formula  symmetry  theory  electronic density of states N(E_F) with SO coupling [per eV per atom]  cohesive energy including spin-orbit coupling [eV/atom]
CoPtP  F-43m  r2SCAN  0.34  4.78